First-principles data

Q: What does optB88-vdW//rev-vdW-DF2 give for the surface step AlH3(N(CH3)3)* → N(CH3)3* + AlH3* on Br-precovered Mo(110) (5.3 Br per nm²) (1.12 nm² surface supercell) (remark: the same calculation in rev-vdW-DF2 missed its lab check on clean surfaces' barriers; the layer rearranges into a higher form than its reference, and a lower one may exist; only an estimate, as no saddle converged)?
A: The Ea,app (from the gas-phase reactant) is -1.01 eV.

Q: What does r²SCAN+rVV10//rev-vdW-DF2 give for the loss of one H atom from adsorbed (CH3)3CNH2 to the Ru(0001) surface, leaving CH3C(CH2)(CH3)NH2* and H*, at a NH precoverage of 7.9 per nm² (1.02 nm² surface supercell) (remark: the same calculation in rev-vdW-DF2 missed its lab check on clean surfaces' barriers; any barrier to entering the layer is left out)?
A: The Ea,app (from the gas-phase reactant) is -0.32 eV.